Calculated properties

Calculations on CuPCl (R-3m) with r2SCAN+SOC yield a valence spin splitting of 0.00 meV, a valence spin splitting coefficient α of 0.00 eV Å, a conduction spin splitting of 0.00 meV and a conduction spin splitting coefficient α of 0.00 eV Å. Calculations on PbCl4 (lead(IV) chloride) (C2/c) with r2SCAN+SOC yield a valence spin splitting of 0.00 meV, a valence spin splitting coefficient α of 0.00 eV Å, a conduction spin splitting of 0.00 meV and a conduction spin splitting coefficient α of 0.00 eV Å. Calculations on Cd4ZnO5 (R3m) with r2SCAN+SOC yield a valence spin splitting of 5 meV, a valence spin splitting coefficient α of 0.48 eV Å, a conduction spin splitting of 1 meV and a conduction spin splitting coefficient α of 0.34 eV Å. Calculations on KLiSnF4 (P21/m) with r2SCAN+SOC yield a valence spin splitting of 0.00 meV, a valence spin splitting coefficient α of 0.00 eV Å, a conduction spin splitting of 0.00 meV and a conduction spin splitting coefficient α of 0.00 eV Å. Calculations on RbCd2ScBr8 (C2/m) with r2SCAN+SOC yield a valence spin splitting of 0.00 meV, a valence spin splitting coefficient α of 0.00 eV Å, a conduction spin splitting of 0.00 meV and a conduction spin splitting coefficient α of 0.00 eV Å. Calculations on Cs8H3Br4Cl (R-3m) with r2SCAN+SOC yield a valence spin splitting of 0.00 meV, a valence spin splitting coefficient α of 0.00 eV Å, a conduction spin splitting of 0.00 meV and a conduction spin splitting coefficient α of 0.00 eV Å. With r2SCAN+SOC, we obtain for KPbP (P63mc) a valence spin splitting of 49 meV, a conduction spin splitting of 140 meV and a conduction spin splitting coefficient α of 2.0 eV Å. Calculations on C18H13BF2N2O3 (P-1) with r2SCAN+SOC yield a valence spin splitting of 0.00 meV, a valence spin splitting coefficient α of 0.00 eV Å, a conduction spin splitting of 0.00 meV and a conduction spin splitting coefficient α of 0.00 eV Å. With r2SCAN+SOC, we obtain for CaLa2PdO6 (P21/c) a valence spin splitting of 0.00 meV, a valence spin splitting coefficient α of 0.00 eV Å, a conduction spin splitting of 0.00 meV and a conduction spin splitting coefficient α of 0.00 eV Å. Calculations on K2Ag2TiS4 (P42/mcm) with r2SCAN+SOC yield a valence spin splitting of 0.00 meV, a valence spin splitting coefficient α of 0.00 eV Å, a conduction spin splitting of 0.00 meV and a conduction spin splitting coefficient α of 0.00 eV Å. Calculations on Ba3CaGe2 (Ibam) with r2SCAN+SOC yield a valence spin splitting of 0.00 meV, a valence spin splitting coefficient α of 0.00 eV Å, a conduction spin splitting of 0.00 meV and a conduction spin splitting coefficient α of 0.00 eV Å. With r2SCAN+SOC, we obtain for La2YInO6 (P21/c) a valence spin splitting of 0.00 meV, a valence spin splitting coefficient α of 0.00 eV Å, a conduction spin splitting of 0.00 meV and a conduction spin splitting coefficient α of 0.00 eV Å. Calculations on C9H12O8Zn (P-1) with r2SCAN+SOC yield a valence spin splitting of 0.00 meV, a valence spin splitting coefficient α of 0.00 eV Å, a conduction spin splitting of 0.00 meV and a conduction spin splitting coefficient α of 0.00 eV Å. With r2SCAN+SOC, we obtain for Zr2ON2 (P1) a valence spin splitting of 0.00 meV and a conduction spin splitting of 0.00 meV. Calculations on Pb2MgCl6 (P42/mnm) with r2SCAN+SOC yield a valence spin splitting of 0.00 meV, a valence spin splitting coefficient α of 0.00 eV Å, a conduction spin splitting of 0.00 meV and a conduction spin splitting coefficient α of 0.00 eV Å. With r2SCAN+SOC, we obtain for KTlCdSe2 (C2/m) a valence spin splitting of 0.00 meV, a valence spin splitting coefficient α of 0.00 eV Å, a conduction spin splitting of 0.00 meV and a conduction spin splitting coefficient α of 0.00 eV Å. Calculations on KNa2YCl6 (R3) with r2SCAN+SOC yield a valence spin splitting of 21 meV, a valence spin splitting coefficient α of 0.10 eV Å and a conduction spin splitting of 22 meV. Calculations on C10H24Br6Ga2P2 (P-1) with r2SCAN+SOC yield a valence spin splitting of 0.00 meV, a valence spin splitting coefficient α of 0.00 eV Å, a conduction spin splitting of 0.00 meV and a conduction spin splitting coefficient α of 0.00 eV Å. Calculations on Sr3SiP4 (Pnma) with r2SCAN+SOC yield a valence spin splitting of 0.00 meV, a valence spin splitting coefficient α of 0.00 eV Å, a conduction spin splitting of 0.00 meV and a conduction spin splitting coefficient α of 0.00 eV Å. Calculations on ZnBrF (P21/c) with r2SCAN+SOC yield a valence spin splitting of 0.00 meV, a valence spin splitting coefficient α of 0.00 eV Å, a conduction spin splitting of 0.00 meV and a conduction spin splitting coefficient α of 0.00 eV Å. Calculations on Hf2ON2 (P1) with r2SCAN+SOC yield a valence spin splitting of 15 meV, a conduction spin splitting of 0.00 meV and a conduction spin splitting coefficient α of 0.07 eV Å. With r2SCAN+SOC, we obtain for CsTlGa2Cl8 (R-3) a valence spin splitting of 0.00 meV, a valence spin splitting coefficient α of 0.00 eV Å, a conduction spin splitting of 0.00 meV and a conduction spin splitting coefficient α of 0.00 eV Å. Calculations on SrCu2GeSe4 (Pmn21) with r2SCAN+SOC yield a valence spin splitting of 14 meV and a conduction spin splitting of 0.00 meV. With r2SCAN+SOC, we obtain for LiB(OH)4 (lithium metaborate dihydrate) (Pbca) a valence spin splitting of 0.00 meV, a valence spin splitting coefficient α of 0.00 eV Å, a conduction spin splitting of 0.00 meV and a conduction spin splitting coefficient α of 0.00 eV Å.